fcc Ir(111) with an O coverage of 3.9 atoms/nm², randomly deposited and annealed, mean of 2 samples, 102 Å² surface cell by r²SCAN (remark: not checked against measurements) => k∥-conserving fraction of electron reflection 0.29, electron band-switching probability on reflection 0.52